We ran r²SCAN on trigonal LaY₂Hf₆N₉ (P3̄1m, trigonal) and found that its density is 10.93 g/cm³, its energy above competing phases is 44 meV/atom, its cohesive energy is 7.07 eV/atom and its states at Fermi level is 0.25 per eV per atom.
We ran r²SCAN on rhombohedral Hf₆Pd₄Pt₃Ge₄As₃ (R3, rhombohedral) and found that its density is 10.91 g/cm³, its energy above competing phases is 133 meV/atom, its cohesive energy is 5.62 eV/atom and its states at Fermi level is 0.28 per eV per atom.
We ran r²SCAN on orthorhombic AgMg₂ScS₄ (Cmmm, orthorhombic) and found that its density is 3.68 g/cm³ and its cohesive energy is 4.29 eV/atom.
When orthorhombic K₂WO(O₂)F₄ (Cmc2₁, orthorhombic) is calculated with r2SCAN+rVV10, the density is 4.19 g/cm³, the energy above competing phases is 58 meV/atom and the cohesive energy is 4.77 eV/atom.
We ran r2SCAN+rVV10 on orthorhombic Ba₂Zr₂SeS₅ (Pmc2₁, orthorhombic) and found that its density is 4.55 g/cm³, its energy above competing phases is 8 meV/atom and its cohesive energy is 5.55 eV/atom.
When hexagonal LaIrIn (P6₃/mmc, hexagonal) is calculated with r²SCAN, the density is 10.20 g/cm³, the energy above competing phases is 165 meV/atom, the cohesive energy is 5.09 eV/atom and the states at Fermi level is 0.78 per eV per atom.
We ran vdW-DF3-opt2 on tetragonal Ba₂ZrSe₄ (I4/mmm, tetragonal) and found that its density is 5.21 g/cm³ and its energy above competing phases is 54 meV/atom.
We ran rev-vdW-DF2 on orthorhombic Ca₄InO (Cmcm, orthorhombic) and found that its density is 3.21 g/cm³, its energy above competing phases is 72 meV/atom and its states at Fermi level is 0.59 per eV per atom.
We ran r2SCAN+rVV10 on RbGa4Ge (Pmn21) and found that its density is 5.06 g/cm³, its energy above competing phases is 149 meV/atom, its cohesive energy is 2.85 eV/atom and its states at Fermi level is 0.27 per eV per atom.
We ran r2SCAN+rVV10 on orthorhombic Cs₂TeS₂ (Cmc2₁, orthorhombic) and found that its density is 4.27 g/cm³, its energy above competing phases is -38 meV/atom and its cohesive energy is 3.09 eV/atom.
We ran r²SCAN on orthorhombic Mg₂Zn₇InSbTeO₁₆ (C222₁, orthorhombic) and found that its density is 5.89 g/cm³, its energy above competing phases is 11 meV/atom and its cohesive energy is 4.16 eV/atom.
When Sr2Cu3TaO6 (P63/mcm) is calculated with r²SCAN, the density is 5.56 g/cm³, the energy above competing phases is 51 meV/atom and the cohesive energy is 5.55 eV/atom.
When monoclinic ZnInAlSnN₄ (Pc, monoclinic) is calculated with r2SCAN+rVV10, the density is 6.10 g/cm³, the energy above competing phases is 5 meV/atom and the cohesive energy is 4.37 eV/atom.
We ran r2SCAN+rVV10 on tetragonal Cu₇S (P4/nmm, tetragonal) and found that its density is 7.80 g/cm³, its energy above competing phases is 50 meV/atom, its cohesive energy is 4.02 eV/atom and its states at Fermi level is 0.47 per eV per atom.
We ran r²SCAN on AlB2-type ScB₂ (P6/mmm, hexagonal) and found that its density is 3.67 g/cm³, its energy above competing phases is -463 meV/atom, its cohesive energy is 6.37 eV/atom and its states at Fermi level is 0.28 per eV per atom. As measured, it has a density of 3.67 g/cm³ (hexagonal).
When cubic Y₃Cu₃Sb₄ (I4̄3d, cubic) is calculated with r²SCAN, the density is 7.14 g/cm³, the energy above competing phases is 9 meV/atom and the cohesive energy is 4.25 eV/atom.